Task: estimate the r2SCAN shifted to the HSE06 gap result for K2PuF6 in Immm, no. 71.
Answer: n(0) 1.49, high-frequency dielectric constant ε∞ 2.23, index of refraction n for 589 nm light 1.50, Δn(λ → ∞) 0.022, birefringence at 589 nm 0.022 and Abbe number (νd) 64

Task: estimate the r2SCAN result for TlBeMnS3 in Cmcm, no. 63.
Answer: valence-band separation Ev1 − Ev2 within the VBM spin channel 0.00 eV

Task: estimate the r2SCAN+rVV10 result for Rb5PtAs2 in P63/mmc, no. 194.
Answer: NN Pt–As separation 2.41 Å, NN Rb–Pt separation 3.39 Å and NN Rb–As separation 3.44 Å

Q: What does r2SCAN give for Ba3Cu3Sc4O12 in I4/mcm, no. 140?
A: The effective mass of electrons in the (001) plane is 4.1 m0 and the c-axis electron effective mass is 1.8 m0.

Task: estimate the r2SCAN+rVV10 result for PbTcI6 in C2/m.
Answer: maximum local spin magnetic moment μ_spin within a sphere 2.27 μ_B

Task: estimate the r2SCAN result for BiScO3 in Pcca, no. 54.
Answer: NN Sc–O separation 1.99 Å and NN Bi–O separation 2.18 Å

Q: What does HSE06 give for Co5MnO12 in C2/m, no. 12?
A: The magnitude of the largest Mn magnetic moment within atomic spheres is 2.64 μ_B and the magnitude of the largest Co magnetic moment within atomic spheres is 1.04 μ_B.

Q: What does r2SCAN give for Fe5Pd in Cmmm, no. 65?
A: The d ln M/d ln V is 0.45 and the inverse volume compressibility is 174 GPa.

Q: What does r2SCAN shifted to the HSE06 gap give for CaLa2HfO6 in R3, no. 146?
A: The ordinary refractive index at 589 nm is 2.04 and the refractive index at 589 nm for light polarized along c is 1.98.

Q: What does r2SCAN+U give for Mn(VO)2(PO4)2 in P21/c?
A: The elastic constant C44 is 65.0 GPa, the elastic constant C55 is 48.9 GPa, the elastic constant C66 is 60.4 GPa, the elastic constant C15 is 16.2 GPa, the elastic constant C25 is -0.3 GPa and the elastic constant C35 is -2.3 GPa.

Q: What does r2SCAN give for SrPt5As2 in Immm, no. 71?
A: The ε″ (interband, 0.5 eV) is 66, the ε″ (interband, 0.75 eV) is 42, the ε″ (interband, 1 eV) is 27, the ε″ (interband, 1.25 eV) is 23, the ε″ (interband, 1.5 eV) is 19 and the ε″ (interband, 2 eV) is 15.

Q: What does r2SCAN give for BaAg3Cd2 in P6/mmm, no. 191?
A: The barium electric field gradient (Vzz) is 7.09 ×10²¹ V/m², the electric field gradient asymmetry η at the barium nucleus is 0.00, the size of the Ba NMR quadrupolar coupling CQ is 40.5 MHz, the highest Ba NQR frequency is 20.2 MHz, the silver electric field gradient (Vzz) is 8.48 ×10²¹ V/m² and the electric field gradient asymmetry η at the silver nucleus is 0.09.

Task: estimate the r2SCAN result for Sc4CSe2 in Cmmm, no. 65.
Answer: DOS at the Fermi level 0.67 per eV per atom

Task: estimate the HSE06 result for LaRhPtAs2 in P4/nmm, no. 129.
Answer: theoretical energy gap 0.0 eV

Q: What does r2SCAN+rVV10 give for BaHfS3 in C2/m, no. 12?
A: The NN Hf–S separation is 2.53 Å and the NN Ba–S separation is 3.17 Å.

Q: What does r2SCAN+rVV10 shifted to the HSE06 gap give for Rb2GdYTe4 in P-3m1, no. 164?
A: The theoretical onset energy in excess of the band gap Eg is 0.48 eV, the direct absorption edge (α = 10 μm⁻¹) is 2.85 eV, the absorption coefficient at 589 nm from direct transitions is 0.18 per μm and the ideal solar conversion efficiency of a 0.5 micron thick PV cell without phonon-assisted absorption is 13.0 %.

Task: estimate the r2SCAN result for Zr6NbAu in I4/mmm, no. 139.
Answer: hyperbolic bandwidth 0.00 eV and mean interband ε″ (800–2500 nm) 57

Q: What does HSE06 give for In2TeSe2 in C2/m, no. 12?
A: The theoretical energy gap is 0.9 eV.

Task: estimate the r2SCAN result for Ag2Zn8Ga in C2/m.
Answer: ε″ (interband, 0.5 eV) 125, ε″ (interband, 0.75 eV) 67, ε″ (interband, 1 eV) 48, ε″ (interband, 1.25 eV) 35, ε″ (interband, 1.5 eV) 27 and ε″ (interband, 2 eV) 17

Q: What does r2SCAN give for AgGaO(SeO4) in C2/c, no. 15?
A: The selenium electric field gradient (Vzz) is 2.64 ×10²¹ V/m² and the electric field gradient asymmetry η at the selenium nucleus is 0.06.

Q: What does r2SCAN give for BaIn4Sn2 in Cmmm, no. 65?
A: The DOS at the Fermi level is 0.45 per eV per atom.

Q: What does r2SCAN give for Rh6PdPt2 in P42/mnm?
A: The electron occupation of the 4d subshell per rhodium atom is 8.2, the rhodium 4d band centre (filled states only, Fermi level at zero) is -2.99 eV, the electron occupation of the 4d subshell per palladium atom is 9.2, the palladium 4d band centre (filled states only, Fermi level at zero) is -3.41 eV, the electron occupation of the 5d subshell per platinum atom is 8.8 and the platinum 5d band centre (filled states only, Fermi level at zero) is -3.87 eV.

Task: estimate the r2SCAN result for Y3Ru2Ga9 in Immm, no. 71.
Answer: first-neighbor distance r(Ga–Ga) 2.53 Å, NN Ru–Ga separation 2.61 Å, NN Y–Ru separation 2.98 Å and NN Y–Ga separation 3.05 Å

Q: What does r2SCAN+U give for Rb2UBr5 in Pnma, no. 62?
A: The average volume per atom is 35 A^3/atom.

Q: What does r2SCAN give for CoIrSi in P4/nmm?
A: The magnitude of the spin contribution to the cobalt magnetic moment in the presence of SOC is 1.39 μ_B, the magnitude of the spin contribution to the iridium magnetic moment in the presence of SOC is 0.38 μ_B and the net spin magnetic moment including spin–orbit interaction is 1.68 μB per formula unit.

Q: What does r2SCAN give for V2AlC in R-3m, no. 166?
A: The color coordinate L* is 75, the CIE a* is -1, the b* value is -1 and the chroma C* is 2.

Q: What does r2SCAN give for NbVGaC in P-3m1, no. 164?
A: The ε″ (interband, 3 eV) is 19 and the ε″ (interband, 5 eV) is 15.

Task: estimate the r2SCAN result for La2Pt3SnSi4 in P-4m2, no. 115.
Answer: ρλ product along the least favorable axis 54.2 ×10⁻¹⁶ Ω m²

Q: What does r2SCAN give for La2PdAl7 in I41md, no. 109?
A: The DOS at the Fermi level is 0.22 per eV per atom.

Q: What does r2SCAN give for BaAg3Al2 in Cmcm, no. 63?
A: The average volume per atom is 22 A^3/atom.

Task: estimate the r2SCAN+rVV10 result for Mg2Bi in P4/nmm, no. 129.
Answer: density of states at the Fermi energy including spin-orbit interaction 0.41 per eV per atom

Task: estimate the r2SCAN result for HfNiIrGa in I-4m2.
Answer: theoretical energy gap 0.0 eV